[r2SCAN+rVV10] t-HfO₂ (112) slab in vacuum (P42/nmc, 5 cation layers), orientation given in the axes of a 3.6 × 3.6 × 5.2 Å cell, both faces clean, constrained to its original symmetry (remark: not checked against measurements; keeps its phase only while its symmetry is held): surface stress σ_s parallel to the 5.04 Å side of the cell (+ tensile, − compressive) = -1.53 N/m, surface stress perpendicular to the 5.04 Å cell edge (tensile positive) = 6.96 N/m, magnitude of the shear component of the surface stress along the 5.04 Å axis = 0.01 N/m
[r2SCAN+rVV10] slab model of the orthorhombic Pca21 Hf₀.₅Zr₀.₅O₂ (100) surface (free-standing, 4 cation layers), polar c axis, alternating Hf/Zr planes, 2 × (O → 2 F) per 26 Å² surface cell on each side (remark: not checked against measurements): surface stress σ_s parallel to the 5.04 Å side of the cell (+ tensile, − compressive) = 0.40 N/m, surface stress perpendicular to the 5.04 Å cell edge (tensile positive) = -0.50 N/m, magnitude of the shear component of the surface stress along the 5.04 Å axis = 0.75 N/m